First-principles data

According to PBEsol, CrSeO4 [C2/c] has an average Cr-site bond length (4 nearest neighbors) of 1.974 angstrom.